Calculated properties

Q: What does r2SCAN meta-GGA give for the C_O-Lu_Hf associate in baddeleyite-type HfO2 (q = 0, 3-coordinate O site, point group C1)?
A: The C-O bond distance at the defect site is 1.481 angstrom and the total spin magnetic moment is 1 μ_B.

Task: estimate the r2SCAN+rVV10 result for a C atom (in CO; bonded to O, and to 3 Ru of the surface; one of 2 alike) of reacted Cr(CO)6 (split into C4CrO4 (on Ru) and 2 × CO (on Ru)) on bare Ru(0001) (coverage 0.99 per nm²) (remark: other products may be lower).
Answer: interatomic distance between bonded C and O atoms 1.19 angstrom, shortest C–Ru bond length to the surface 2.05 angstrom, largest C(adsorbate)–Ru(surface) bond distance 2.19 angstrom and vertical distance above the highest heavy atom of the adsorbate-free surface 1.4 angstrom

Task: estimate the r2SCAN meta-GGA result for the C_O-Hf_Si associate in α-quartz SiO2 (space group P3221, no. 154) (charge state +1, C1 symmetry).
Answer: C-O bond distance at the defect site 1.366 angstrom and total spin magnetic moment 1 μ_B

Task: estimate the PBEsol at r2SCAN's lattice result for the C_O-Cl_O associate in monoclinic ZrO2 (space group P21/c, no. 14) (q = +3, 3-coordinate O site, point group C1).
Answer: minimum C-O bond distance at the defect site 1.428 angstrom

Q: What does r2SCAN+rVV10 give for a C atom (in CO; bonded to O, and to 3 Mo of the surface) of the adsorbed product of the step CoCp(CO)2 → Co(C5H5)(CO)* + CO* on clean Mo(110) surface (adsorbate coverage of 0.89 per nm²) (remark: the product may have lower forms)?
A: The interatomic distance between bonded C and O atoms is 1.28 angstrom, the shortest C–Mo bond length to the surface is 1.96 angstrom, the largest C(adsorbate)–Mo(surface) bond distance is 2.32 angstrom and the vertical distance above the highest heavy atom of the adsorbate-free surface is 1.4 angstrom.

Task: estimate the r2SCAN+rVV10 result for a C atom (in C10H10Co2O4; bonded to O and Co, and to Rh of the surface) of reacted dicobalt hexacarbonyl tert-butylacetylene (split into C10H10Co2O4 (on Rh) and 2 × CO (on Rh)) on clean Rh(111) surface (adsorbate coverage of 1.01 per nm²) (remark: other products may be lower).
Answer: interatomic distance between bonded C and O atoms 1.17 angstrom, interatomic distance between bonded C and Co atoms 1.85 angstrom, bond length between adsorbate C and surface Rh 2.01 angstrom and vertical distance above the highest heavy atom of the adsorbate-free surface 2.1 angstrom

Q: What does r2SCAN+rVV10 give for a C atom (in C5H7O; bonded to O and 2 C) of reacted acetylacetone (enol) (split into C5H7O (on Si) and OH (on Si)) on pristine p(2×2)-reconstructed Si(100) with buckled dimers (adsorbate coverage of 0.85 per nm²) (remark: other products may be lower)?
A: The interatomic distance between bonded C and O atoms is 1.28 angstrom, the shortest C–C bond length is 1.42 angstrom, the max. C-C bond distance is 1.49 angstrom and the vertical distance above the highest heavy atom of the adsorbate-free surface is 2.0 angstrom.

Q: What does r2SCAN+rVV10 give for a C atom (in CO; bonded to O, and to Ru of the surface; one of 2 alike) of reacted dicobalt hexacarbonyl tert-butylacetylene (split into C10H9Co2O4 (on Al and Ru), 2 × CO (on Ru) and H (on Ru)) on pristine RuAl(110) (adsorbate coverage of 1.00 per nm²) (remark: other products may be lower)?
A: The interatomic distance between bonded C and O atoms is 1.16 angstrom, the bond length between adsorbate C and surface Ru is 1.87 angstrom and the vertical distance above the highest heavy atom of the adsorbate-free surface is 1.9 angstrom.

Q: What does r2SCAN+rVV10 give for a C atom (in C4CoO4; bonded to O and Co, and to Co and Si of the surface) of reacted Co2(CO)8 (split into 2 × C4CoO4 (on Co and Si)) on Si-terminated bare CoSi2(111) surface (outermost trilayer Si-Co-Si) (adsorbate coverage of 0.91 per nm²) (remark: other products may be lower)?
A: The interatomic distance between bonded C and O atoms is 1.27 angstrom, the interatomic distance between bonded C and Co atoms is 1.83 angstrom, the bond length between adsorbate C and surface Co is 1.82 angstrom, the bond length between adsorbate C and surface Si is 2.12 angstrom and the vertical distance above the highest heavy atom of the adsorbate-free surface is 1.3 angstrom.